Q: What does PET-OMat-S (machine-learned potential) give for L12 CrPd3 (Pm-3m) (-1.5% uniaxial strain along [001])?
A: The V/N is 14.7 A^3/atom.

Task: estimate the DFT-r2SCAN result for Ca3SeO6 (R-3).
Answer: V/N 12.2 A^3/atom